crystal, space group, method, minimum optical phonon frequency ω_min at the Γ point (imaginary modes negative) [cm^-1]
Pb2MgMoO6, I4/m, PET-OMat-S (machine-learned potential), -50.36
hexagonal MgB2, -, BLYP, 311.1